Formula & Symmetry & Method & Result \\
\hline
Ba$_2$O$_6$ReTm & Fm-3m & r2SCAN meta-GGA & states at the Fermi level per eV per atom of its element (Ba 5d) 0.085; states at the Fermi level per eV per atom of its element (Tm 5d) 0.047; states at the Fermi level per eV per atom of its element (Re 5d) 2.26; states at the Fermi level per eV per atom of its element (O 2p) 0.23 \\
CaS$_2$Y & P4/mmm & r2SCAN meta-GGA & resistivity times mean free path along worst axis 19.0 ×10⁻¹⁶ Ω m² \\
AgGaS$_4$Si & I-4 & r2SCAN meta-GGA & bulk over shear modulus 2.20; longitudinal sound speed 4.44 km/s; transverse sound speed 2.36 km/s; mean sound speed 2.64 km/s; Debye temperature 280 K; minimum lattice thermal conductivity 0.65 W/(m K) \\
Au$_9$Ca$_3$Ga$_2$ & Pnnm & r2SCAN meta-GGA & states at the Fermi level per eV per atom of its element (Ca 3d) 0.28; states at the Fermi level per eV per atom of its element (Au 5d) 0.071; states at the Fermi level per eV per atom of its element (Ga 4s) 0.079; states at the Fermi level per eV per atom of its element (Ga 4p) 0.55 \\